Simulation summary

r2SCAN molecular dynamics predicts that the recoil ejection of ZnCl from the surface of reconstructed amorphous InGaZnO4 with OH, then OH replaced by Cl at 6.9 per nm² (one trajectory at a recoil energy of 13.2 eV, collective outward-normal kick to ZnCl including bridging ligands, 3 Zn-O, 1 Zn-Cl and 2 Cl-Zn surface bonds, Zn 1.70 Å below the highest atom, 1.16 nm² cell, 0 K) (remark: a learned potential made the glass) has a rise of the ZnCl (at 87.88 fs) of 3.55 Å, a rise of the ZnCl (at 104.1 fs) of 4.02 Å, a rise of the ZnCl (at 122.69 fs) of 4.50 Å, a rise of the ZnCl (at 147.45 fs) of 5.04 Å, a rise of the ZnCl (at 174.27 fs) of 5.51 Å and a rise of the ZnCl (at 208.25 fs) of 6.02 Å.